amorphous SiO2 with 4.1 OH/nm², reaction O-H* + HfCp2Me2 → O-Hf(C5H5)2Me* + CH4 (HfCp2Me2 = bis(cyclopentadienyl)dimethylhafnium) at a full inhibitor layer of bis(dimethylamino)dimethylsilane (bound by SiMe2(NMe2)2 + H* → SiC4H12N* + C2H7N; 2.1 per nm²), less one molecule per cell,, in-plane cell area 1.45 nm², pressure of the gas 10 Pa by transition-state theory on r²SCAN+rVV10 (remark: not checked against measurements; one patch of a glass that a learned potential made; the reference layer relaxed to a lower form; the slab has a lower form; with estimated vibrations) -> log10 of the net rate per site in s⁻¹, ignoring competing reactions (150 °C) -2.1, log10 of the net rate per site in s⁻¹, ignoring competing reactions (250 °C) -2.0, log10 of the net rate per site in s⁻¹, ignoring competing reactions (350 °C) -1.9
CHCC* fragmentation step giving CH* + C2* on an Mo(321) slab by optB88-vdW//rev-vdW-DF2 (remark: the same calculation in rev-vdW-DF2 missed its lab check) -> activation barrier from the adsorbed reactant 0.90 eV
o-hafnium oxide in Pca21, Sr_Hf, ground-state configuration in each charge state by HSE06 (remark: not checked against measurements) -> lowest principal value of the elastic dipole (positive if it expands the crystal) (charge -2, Fermi level at the valence band top) 14.8 eV, middle principal value of the elastic dipole (positive if it expands the crystal) (charge -2, Fermi level at the valence band top) 21.1 eV, highest principal value of the elastic dipole (positive if it expands the crystal) (charge -2, Fermi level at the valence band top) 27.1 eV
interstitial O2 in amorphous In-Ga-O (In:Ga = 1:2), mean over positions adjacent to cavities, electron chemical potential at the CBM, measured from O2 gas by HSE06 (relaxed in HSE06) (remark: a learned potential made the glass; not checked against measurements, and a related check on crystals missed; without dispersion) -> formation energy (charge 0) 1.51 eV, formation energy (charge -1) 0.52 eV, formation energy (charge -2) -0.15 eV
the gas-phase dissociative electron attachment e⁻ + Ru(OAc)3 → Ru(OAc)2 + OAc⁻ by ωB97M-V//ωB97X-D3(BJ) (remark: not checked against measurements) -> thermochemical threshold energy at 0 K 0.14 eV
low-density amorphous structure of InGaZnO4 at 5.24 grams per cubic centimetre, Zn atom (bonded to 5 O; 2.88 Å from the defect) at interstitial H (charge +1; as a hydroxyl; nearest metals Ga at 2.4 Å, Zn at 2.7 Å, Zn at 2.9 Å, Zn at 2.9 Å and Ga at 3.1 Å) by HSE06 on r²SCAN geometries (remark: such values missed their lab check; a learned potential made the glass) -> quadrupole coupling C_Q of ⁶⁷Zn 26.9 MHz
P2 adsorbed on Ru(0001) by rev-vdW-DF2 (remark: this method missed its lab check; a pose with a barely broken bond is lower; some starts fell apart, so it may be short-lived) -> formation energy (against PH3(g) and H2(g)) -3.60 eV
ZnO in P63mc, wurtzite structure, in shear on (11-20) along [0001], other stresses relaxed by r²SCAN (remark: past the first instability in r2SCAN) -> strain normal to the plane (at 28% shear strain) -6.2 %, strain normal to the plane (at 29.4% shear strain) -7.2 %, strain normal to the plane (at 31.5% shear strain) -9.0 %, strain normal to the plane (at 35% shear strain) -16.0 %
β-MoB in Cmcm, (110) top surface, current along [001], single crystal with fully diffuse surfaces by r²SCAN + a Boltzmann size-effect model (remark: not checked against measurements; its bulk resistivity comes from a calculation that missed its lab check) -> thin-film resistivity at 295 K (5 nm thick) 16.2 μΩ cm, thin-film resistivity at 295 K (10 nm thick) 13.1 μΩ cm, thin-film resistivity at 295 K (20 nm thick) 11.5 μΩ cm
amorphous InGaZnO_x (In/Ga/Zn molar ratio 1/1/2), O atom (bonded to 2 In and 1 Ga; 2.83 Å from the defect) at interstitial H (charge -1; as H on metal; nearest metals Ga at 1.6 Å, Zn at 2.1 Å, Ga at 2.6 Å, Zn at 2.7 Å and Ga at 3.1 Å) by r²SCAN (remark: such values missed their lab check; a learned potential made the glass; usually not the lowest form at this charge) -> quadrupole coupling C_Q of ¹⁷O 5.27 MHz, field-gradient asymmetry η 0.16
the gas-phase dissociative ionization e⁻ + BMe2(NHMe) → BMe(NHMe) + CH3⁺ + 2 e⁻ by B2GP-PLYP-D3(BJ)//ωB97X-D3(BJ) (remark: not checked against measurements) -> thermochemical threshold energy at 0 K 14.06 eV
hydrogenated amorphous silicon nitride (SiN:H) with 20% H (modelled as Si44N62H26), reaction Si-N + H2O → Si-OH + H-N of one molecule with one Si-N bond, lowest found in a search over such bonds by r²SCAN+rVV10 (remark: this method missed its lab check on reaction energies; the glass is a bond-switching model; includes a lasting rearrangement of the glass) -> reaction energy (from the free gas and the empty glass, negative if favourable) -1.56 eV
amorphous InGaZnO_x (In/Ga/Zn molar ratio 4/1/1), O atom (bonded to 4 In at 2.07 to 2.32 Å), pristine structure from quench run 3 by HSE06 on r²SCAN geometries (remark: such values missed their lab check; a learned potential made the glass) -> quadrupole coupling C_Q of ¹⁷O -2.85 MHz
H-Si(110) surface, reaction SiH3CH3(g) + H* → SiH2CH3* + H2(g) (exchange with a surface group; the molecule's Si atom gives one of its own H atoms to the leaving group, and takes the surface's) at a surface Si atom, periodic cell with a 1.25 nm² cross section by HSE06-D3(BJ)//r²SCAN+rVV10 (remark: its k-points omit Γ, so the gap may be too wide) -> calculated gap of the thin slab with its surface states (before the step) 2.51 eV, highest occupied level of the slab (before the step, relative to vacuum) -5.53 eV, lowest unoccupied level of the slab (before the step, relative to vacuum) -3.02 eV, calculated gap of the thin slab with its surface states (at the transition state) 2.51 eV, calculated gap of the thin slab with its surface states (after the step, with any gaseous product gone) 2.49 eV, highest occupied level of the slab (after the step, with any gaseous product gone, relative to vacuum) -5.40 eV
amorphous InGaZnO_x (In/Ga/Zn molar ratio 5/1/6), In atom (bonded to 5 O at 2.09 to 2.22 Å), pristine structure from quench run 2 by LAK on r²SCAN geometries (remark: such values missed their lab check, which had only other elements; a learned potential made the glass; the sign means little, as η is near 1) -> quadrupole coupling C_Q of ¹¹⁵In -145 MHz
substitutional nitrogen impurity (N_O) in an amorphous oxide of Ga and Zn in the atomic ratio 2:1, O site, originally CN = 4 with r(Ga–O) = 1.85, 2.03 Å and r(Zn–O) = 2.12, 2.15 Å by HSE06 (remark: a learned potential made the glass; not checked against measurements, and a related check on crystals missed; one site in one model; includes a lasting rearrangement of the glass) -> transition level above valence band (+1/-1) 1.59 eV
cleavage of adsorbed SiI3OCH(CH2N(CH3)2)(CH3) into surface-bound 1-dimethylamino-2-propoxide and SiI3 on the silicon-terminated (111) face of NiSi2, dmap: 1-dimethylamino-2-propoxide by rev-vdW-DF2 (remark: this method missed its lab check; only an estimate, as no saddle converged) -> activation barrier from the adsorbed reactant 0.09 eV, energy of the transition state relative to the gas-phase reactant -1.28 eV
SiC in P63mc, Si vacancy at the C core of the basal 30° Shockley partial, 4H polytype, Burgers vector 1/3⟨1-100⟩, line along ⟨11-20⟩, glide plane (0001), core structure: glide set, with its core atoms paired along the line, one defect per 12.3 Å of line by dielectric-dependent r²SCAN hybrid on r²SCAN geometries (remark: the same calculation in r2SCAN missed its lab check in Si; a neighbour fills the vacancy at the core or in the bulk) -> binding energy to the dislocation (positive if they attract, Fermi level at mid-gap, charge 0 at the core and +1 in the bulk) 2.90 eV
otherwise H-terminated GaN(0001) under −3.0% in-plane strain, reaction NH2* + H* → NH3(g) (recombinative desorption) at two neighbouring top atoms (Ga-NH2 and Ga-H), 3/4 ML H, 0.99 nm² supercell by ωB97M-V//r²SCAN+rVV10 (remark: r2SCAN+rVV10 missed its lab check on barriers; the surface rearranged as it relaxed) -> activation barrier 2.03 eV, reverse barrier (from the adsorbed products) 0.58 eV, overall barrier (largest rise from any state to a later one, desorption included) 3.25 eV
Cl⁻-induced scission of the Al–O bond of Al(OH)2(H2O)-OSi(OH)3 (a model cluster for Al silicate) in water, microsolvated by 3 extra waters, 1 mol/L etchant, metal binds the entering ligand first by ωB97M-V/SMD//B3LYP-D4 (remark: this method missed its lab check; includes the metal's uptake of water; the metal may hold too few waters; forms with a further bridge, which can be much lower, were left out) -> electronic energy of the reactant complex relative to the separated reactants -92.7 kJ/mol, electronic energy of the first transition state relative to the separated reactants (Al-Cl forms and H transfer) -34.7 kJ/mol, electronic energy of the intermediate relative to the separated reactants (with the bond whole and a new group other than water on the metal) -46.3 kJ/mol, electronic energy of the second transition state relative to the separated reactants (Al-O breaks) -40.4 kJ/mol, electronic energy of the product complex relative to the separated reactants -57.8 kJ/mol
bare Cu(111), reaction [C4H9S]* + Zr(NMe2)4 → NMe2* + [C4H9S]Zr(NMe2)3* (Zr(NMe2)4 = tetrakis(dimethylamido)zirconium) at a full inhibitor layer of butanethiol (bound by BuSH → C4H9S* + ½ H2; 6.1 per nm²), 1.48 nm² cell, gas at 10 Pa by transition-state theory on rev-vdW-DF2//r²SCAN+rVV10 (remark: not checked against measurements; a higher saddle may lie on the way; a surface atom is drawn up, over an unknown barrier; an inhibitor lifts off the surface, over an unknown barrier; from a constrained structure, not a true saddle; with estimated vibrations) -> log10 of the rate constant of the reaction from the adsorbed state in s⁻¹ (250 °C) -13.4
H abstraction from SiH3OC(CH3)(CHC(CH3)(O))* by the Ru/Si-terminated CsCl-type RuSi(110) surface to give SiH2OC(CH3)(CHC(CH3)(O))* and H* by r²SCAN+rVV10//rev-vdW-DF2 (remark: the same calculation in rev-vdW-DF2 missed its lab check; a lower, chelated state may have been missed; it probably has a faster way to split) -> activation barrier from the adsorbed reactant 0.31 eV
β-Si3N4(0001) with surface densities of 6.0 nm⁻² for NH2 and 6.0 nm⁻² for NH, band of the rock of CH3 bonded to O (2 modes per cell) at the reacting site after the step N-H* + Hf(MeCp)2Me(OMe) → N-Hf(MeCp)2(OMe)* + CH4, lateral cell size 1.5 nm² by rev-vdW-DF2 (remark: such values missed their lab check in r2SCAN+rVV10; the product may have lower forms) -> harmonic wavenumber (intensity-weighted mean) 1142 cm-1
Al-doped HfO2/SiO2 on Si(001), model's 3 O atoms bonded to one Hf and one Si in the amorphous HfO2 in a stack by PBEsol on HSE06 geometries (remark: atoms' shifts narrowly missed their lab check; one small model of the interface; includes this model's interface dipole) -> mean initial-state O 1s binding-energy shift (relative to the mean line inside the amorphous SiO2 on the channel's upper face) 0.07 eV, lowest initial-state O 1s binding-energy shift (relative to the mean line inside the amorphous SiO2 on the channel's upper face) -0.25 eV, highest initial-state O 1s binding-energy shift (relative to the mean line inside the amorphous SiO2 on the channel's upper face) 0.39 eV